| formula | system | method | remark | IR intensity per cell with the field normal to the surface [km/mol] |
|---|---|---|---|---|
| α-cristobalite SiO2(101) with 4.9 single silanols per nm² | band of the Si-O stretch of OH bonded to Si and Ta (mixed with the Si-O stretch of OH bonded to Si; one mode per cell) at the reacting site before the step Ta-O-H* + HfCl4 → Ta-O-HfCl3* + HCl (earlier: TaCl5 binds at O-H and loses Cl as HCl, then H2O replaces the grafted group's Cl with OH, releasing HCl (four times)), 1.6 nm² cell | r2SCAN+rVV10 | not checked against measurements | 55 |